First-principles data

[r²SCAN with HSE06 band edges] CaMgGe (space group Pnma), Li on Ca's site, in the growth that favours it most: defect formation energy ΔHD,q (q = 0, EF = EV) = 0.19 eV, defect formation energy ΔHD,q (q = -1, EF = EV) = 0.19 eV
[r²SCAN with HSE06 band edges] BaMo3O10 (space group P21/c), H_i, in the growth limit that most favours this defect (remark: further charges may be stable): defect formation energy ΔHD,q (q = +1, EF = EV) = -2.62 eV, defect formation energy ΔHD,q (q = -1, EF = EV) = 4.92 eV
[r²SCAN with HSE06 band edges] Ba2(BO3)Br (space group P-3m1), H_i, in the growth limit that most favours this defect: defect formation energy ΔHD,q (q = +1, EF = EV) = -1.06 eV, defect formation energy ΔHD,q (q = 0, EF = EV) = 2.88 eV, defect formation energy ΔHD,q (q = -1, EF = EV) = 5.01 eV
[r²SCAN with HSE06 band edges] GaAl3O6 (space group P-1), Cl_O, 2i, frac. coords. 0.12 0.83 0.67, growth conditions minimizing the defect's E_form (remark: further charges may be stable): defect formation energy ΔHD,q (q = +1, EF = EV) = -1.16 eV, defect formation energy ΔHD,q (q = -1, EF = EV) = 10.36 eV